DFT results

crystal; system; functional; remark; built-in potential V_bi (n-type Schottky barrier at the top electrode minus that at the bottom, at D = 0) [V]
short-circuited Mo(110)/Hf0.5Zr0.5O2(001)/Mo(110) capacitor with a polar Pca2_1 film; 8 cation planes thick, ordered alloy, bcc Mo strained to fit the film, abrupt single-domain model, polarization counted from cubic fluorite, with Mo in place of all the outermost cations and 1 O added for each outermost cation at its top interface; TASK on r²SCAN+rVV10 geometries; "not checked against measurements; sensitive to spin; such voltages were far off in lab checks, mostly with the wrong sign"; 1.22